Simulation summary

bare W(110), reaction Ta(NtBu)(NMe2)3 → C10H26N4Ta* + H* (by C-H scission; Ta(NtBu)(NMe2)3 = (tert-butylimido)tris(dimethylamido)tantalum) at a full inhibitor layer of aniline (bound by aniline → C6H6N* + ½ H2; 2.7 per nm²), 1.48 nm² cell, gas at 10 Pa; transition-state theory on r2SCAN+rVV10 (remark: not checked against measurements; a product has no bond to the surface, and might desorb; an unconfirmed saddle; the inhibitors move aside, over an unknown barrier; with estimated vibrations); log10 of the reverse rate constant in s⁻¹ (250 °C): 7.9